DFT results

Within DFT-r2SCAN, Ir3Ni3Ge2Si2 [Cm, #8] is found to have a formation energy of -0.3 eV/atom.